First-principles data

Compound	Case	Theory	Li–F distance [Å]
gaseous LiF⁻	doublet, anion of: lithium fluoride	ωB97X-D3(BJ)	1.632